compound; symmetry; method; shear modulus [GPa]; Young's modulus [GPa]; measured
Ca3ThTl2Pb6; No. 164; r2SCAN+rVV10; 17; 46; -
Cs2Te2S; Pnma; r2SCAN+rVV10; 8; 21; -
In5S5Br; No. 31; r2SCAN+rVV10; 20; 53; -
Ca2MgPd2; No. 71; DFT (r2SCAN); 26; 68; -
BaMnSnBi; I4/mmm; r2SCAN+rVV10; 22; 56; -
CsSnSb; No. 156; DFT (r2SCAN); 12; 31; -
SiOS; No. 76; DFT (r2SCAN); 16; 41; -
KHgSb; No. 194; r2SCAN+rVV10; 17; 41; -
Hf2Ta2CN3; No. 166; DFT (r2SCAN); 172; 432; -
iron monoaluminide; No. 123; DFT (r2SCAN); 81; 205; FeAl (ordered bcc, Pm-3m): Young's modulus = 263 GPa
NbIr2B2; No. 12; DFT (r2SCAN); 77; 208; -
Hf6N5; No. 12; DFT (r2SCAN); 136; 344; -
Te5Se; No. 13; DFT (r2SCAN); 6; 16; -
Eu2FeH6; No. 225; DFT (r2SCAN); 36; 90; -
TiSi2-type titanium digermanide; -; DFT (r2SCAN); 92; 221; -
Li4CuHgGe2; P-4m2; r2SCAN+rVV10; 41; 100; -
Pd4Cu3H3; No. 107; r2SCAN+rVV10; 46; 126; -
La2YTa3O12; C2/c; DFT (r2SCAN); 63; 164; -
Ta2VIr3Ge3; Imm2; DFT (r2SCAN); 82; 217; -
TiFeCo2; No. 225; DFT (r2SCAN); 104; 262; -
nitrosonium tetrafluoroborate; No. 19; r2SCAN+rVV10; 8; 22; -
SnGe2O6; No. 60; DFT (r2SCAN); 120; 308; -
CuPd3O4; No. 58; r2SCAN+U; 40; 113; -
Ca4FeAl5Si6O24(OH)2; No. 6; r2SCAN+U; 68; 173; -